{"compound": "initially bare Ge(100), with buckled dimers (p(2×2)), after adsorbing 6.3 I per nm²", "system": "removal of one surface atom as GeI(g), 1.28 nm² cell", "method": "r2SCAN+rVV10", "remark": "not checked against measurements; an upper bound", "minimum removal energy over the sites sampled, any ligands coming from the surface [eV]": 4.21}
{"compound": "F-substituted H/4H-SiC(0001̄) (one H atop each outermost C, 9.2 H per nm² replaced)", "system": "removal of one surface atom as CF4(g), 0.98 nm² surface cell", "method": "rev-vdW-DF2//r2SCAN+rVV10", "remark": "not checked against measurements; a rebuilt layer, which a real surface needn't reach; an upper bound; on the hexagonally stacked one of this polytype's two terraces; this coverage is unstable against its neighbours, or a lower structure was missed", "minimum removal energy over the sites sampled, any ligands coming from the surface [eV]": 13.32}
{"compound": "Si(111), with one OH on each top Si atom, after replacing 2.6 OH per nm² by F", "system": "removal of one surface atom as SiF2(g), 1.15 nm² cell", "method": "RPBE//r2SCAN+rVV10", "remark": "not checked against measurements; an upper bound", "minimum removal energy over the sites sampled, any ligands coming from the surface [eV]": 3.83}
{"compound": "Cl-adsorbed Ru(101̄0) (θ = 8.7 Cl/nm², initially adsorbate-free surface)", "system": "removal of one surface atom as RuCl4(g), 0.92 nm² surface cell", "method": "rev-vdW-DF2//r2SCAN+rVV10", "remark": "not checked against measurements; an upper bound; its electronic state is in doubt; r2SCAN+rVV10's magnetism here may be an artefact", "minimum removal energy over the sites sampled, any ligands coming from the surface [eV]": 8.63}
{"compound": "SrTiO₃(001) (tetragonal, SrO-terminated), bare before adsorption of 14.9 HF per nm²", "system": "removal of one surface atom as TiF4(g), 1.21 nm² surface cell", "method": "r2SCAN+rVV10", "remark": "not checked against measurements; a rebuilt layer, which a real surface needn't reach; an upper bound", "minimum removal energy over the sites sampled, any ligands coming from the surface [eV]": 6.43}